Computed values

[r2SCAN+D3(BJ)] Sn₃S₂Se₄ (Cm), two-dimensional crystal, 2 layers (remark: doubtful): electron affinity = 5.16 eV
[r2SCAN+D3(BJ)-ATM] antifluorite K₂O (110) surface (Fm3̄m), 6.7 Å film: electron affinity = 1.24 eV